| compound | system | functional | remark | base-10 logarithm of the reaction rate in s⁻¹ per unoccupied site, starting from the gaseous reactant at 1 Torr and 25 °C | base-10 logarithm of the reaction rate in s⁻¹ per unoccupied site, starting from the gaseous reactant at 1 Torr and 250 °C | base-10 logarithm of the reaction rate in s⁻¹ per unoccupied site, starting from the gaseous reactant at 1 Torr and 600 °C | base-10 logarithm of the first-order rate constant in s⁻¹ for reaction of the adsorbed reactant at 25 °C | base-10 logarithm of the first-order rate constant in s⁻¹ for reaction of the adsorbed reactant at 250 °C | base-10 logarithm of the first-order rate constant in s⁻¹ for reaction of the adsorbed reactant at 600 °C |
|---|---|---|---|---|---|---|---|---|---|
| Si(100)(2×1) with two F atoms per dimer (one on each Si) | etch step (*O)(*Si)(*SiF)SiF + HF(g) → (*Si)(*SiF)SiF2···*OH (HF adding across the Si-O back bond; O inserted in one of its back bonds), simulation cell of 1.18 nm² | transition-state theory on rev-vdW-DF2//r2SCAN+rVV10 | r2SCAN+rVV10 missed its lab check on barriers | -8.4 | -3.6 | -1.1 | -4.6 | 2.4 | 6.1 |